Compound & Symmetry & Case & Method & Result & experiment \\
\hline
K2Cs2SSe & P4mm & - & r2SCAN meta-GGA & strong-absorption edge at α = 10 × 10⁴ cm⁻¹ 3.275 eV; reflectance (589 nm) 13.07 %; refractive index at 589 nm 2.133; k (589 nm) 0.000; refractive index at 193 nm 1.238; k (193 nm) 1.137 & - \\
SiC & C2/m & -3.6% strain applied along the [100] axis & HSE06 hybrid DFT & computed band gap E$_{g}$ 0.8 eV & unstrained SiC (8H, P63mc): band gap = 2.86 eV (indirect, exciton gap) \\